First-principles data

Calculations on a neutral oxygen vacancy defect (site 4 of 8) in monoclinic Ti3GeO8 (No. 8) (36-atom cell, from the pure elements) with optB88-vdW (remark: doubtful: it includes the strain energy of another functional's geometry) yield an energy of formation of 4.3 eV.
Calculations on a neutral strontium vacancy defect (6-fold site) in alpha-Sr3P2O8 (52-atom cell, from the pure elements) with LAK (remark: doubtful: it includes the strain energy of another functional's geometry) yield an energy of formation of 11.5 eV.
With SevenNet-l3i5 (machine-learned potential), we obtain for a neutral magnesium-on-titanium antisite in a sheet of MgTiO3 (30-atom cell, from the pure elements) (remark: doubtful) an energy of formation of 6.3 eV.
With DFT (LDA), we obtain for neutral hydrogen at an interstitial site in 1T-TiSe2 (27-atom cell, Ti-rich) (remark: doubtful: it includes the strain energy of another functional's geometry) an energy of formation of 0.5 eV.
Calculations on a neutral Hf interstitial in HfSSe (P2/m) (24-atom cell, from the pure elements) with PBE+D3(BJ) yield an energy of formation of -1.0 eV.
With DFT-r2SCAN, we obtain for a neutral titanium vacancy defect in ε-Ti2N (24-atom cell, Ti-rich) an energy of formation of 3.8 eV.
Calculations on a neutral selenium-on-mercury antisite in orthorhombic CdHgSSe (No. 25) (32-atom cell, from the pure elements) with DFT-PBE yield an energy of formation of 1.7 eV.
Calculations on a neutral oxygen vacancy defect (site 1 of 4) in orthorhombic HfTi2GeO8 (No. 35) (24-atom cell, from the pure elements) with DFT-PBEsol yield an energy of formation of 4.0 eV.
Calculations on a neutral carbon vacancy defect (site 1 of 4) in trigonal GeSi4C4Sn (No. 156) (30-atom cell, from the pure elements) with DFT-r2SCAN (remark: doubtful: a reported test of magnetic order or of stability may not show what is said of it) yield an energy of formation of -1.3 eV.
With MACE-MPA-0 (machine-learned potential), we obtain for a neutral oxygen vacancy defect (next to 3 Hf and 1 Zr) in monoclinic Hf2ZrTiO8 (No. 6) (24-atom cell, from the pure elements) an energy of formation of 5.9 eV.
Calculations on neutral hydrogen at an interstitial site in cubic spinel CdIn2O4 (28-atom cell, from the pure elements) with MACE-MPA-0 (machine-learned potential) yield an energy of formation of 0.3 eV.
With SevenNet-0 (machine-learned potential), we obtain for a neutral native oxygen interstitial in rhombohedral Mg2InGa3O8 (No. 166) (28-atom cell, from the pure elements) an energy of formation of 1.9 eV.
Calculations on a neutral molybdenum vacancy defect in MoAlB MAB phase (30-atom cell, from the pure elements) with DFT (LDA) (remark: doubtful: it includes the strain energy of another functional's geometry) yield an energy of formation of 3.1 eV.
With DFT-PBE, we obtain for a neutral Sb vacancy in α-Cs3Sb2Cl9 (P321) (28-atom cell, from the pure elements) an energy of formation of 4.6 eV.
Calculations on a neutral oxygen vacancy defect in monoclinic TiSiN2O (No. 9) (30-atom cell, from the pure elements) with DFT-PBEsol yield an energy of formation of 5.6 eV.
With DFT (LDA), we obtain for a neutral sulfur vacancy defect (site 3 of 6) in trigonal WMoS3Se (No. 156) (36-atom cell, from the pure elements) (remark: doubtful: it includes the strain energy of another functional's geometry) an energy of formation of 3.8 eV.
Calculations on a neutral tantalum vacancy defect (site 3 of 3) in hexagonal Ta6AlSiC4 (No. 187) (48-atom cell, from the pure elements) with r2SCAN+rVV10 (remark: doubtful: it includes the strain energy of another functional's geometry) yield an energy of formation of 4.2 eV.
With AM05, we obtain for a neutral arsenic vacancy defect in trigonal InAs (No. 156) (under +2% of biaxial strain in the (0001) plane, 36-atom cell, In-rich) (remark: doubtful: it includes the strain energy of another functional's geometry) an energy of formation of 1.9 eV.
With PBE+D3(BJ), we obtain for a neutral tungsten vacancy defect (site 1 of 4) in trigonal WSTe (No. 156) (36-atom cell, from the pure elements) an energy of formation of 2.3 eV.
With r2SCAN+D3(BJ), we obtain for neutral copper at an interstitial site in cubic In2Ge2O7 (44-atom cell, from the pure elements) an energy of formation of 4.6 eV.
Calculations on a neutral silicon vacancy defect in orthorhombic MgSiN2 (No. 33) (32-atom cell, from the pure elements) with DFT-PBE (remark: doubtful: it includes the strain energy of another functional's geometry) yield an energy of formation of 11.3 eV.
With DFT-PBE, we obtain for a neutral indium vacancy defect (site 4 of 4) in monoclinic In4AlP5 (No. 8) (30-atom cell, from the pure elements) (remark: doubtful: it includes the strain energy of another functional's geometry) an energy of formation of 3.9 eV.
Calculations on a neutral palladium-on-platinum antisite in tetragonal PtPdSi (No. 119) (24-atom cell, from the pure elements) with DFT-PBEsol yield an energy of formation of 0.2 eV.
Calculations on a neutral tungsten vacancy defect in tetragonal TaWMo (No. 107) (27-atom cell, from the pure elements) with DFT-r2SCAN yield an energy of formation of 4.1 eV.